| Crystal | Space group | Case | Functional | Net magnetic moment [μB per atom] |
|---|---|---|---|---|
| Ti2ZrMoS8 | P2/m | -2.25% uniaxial strain along [100], other dimensions held | rVV10 | 0.05 |